an O vacancy with added N near the interface of amorphous SiO2 on amorphous InGaZnO4 (model 2), 0.5 Å into the amorphous SiO2 from interface 2 | HISS (remark: one site in one model; includes a wider rearrangement of the stack; the same calculation in HSE06 missed its lab check) | transition level above valence band of amorphous InGaZnO4 (+3/+2): 2.09 eV | transition level above valence band of amorphous InGaZnO4 (0/-1): 2.84 eV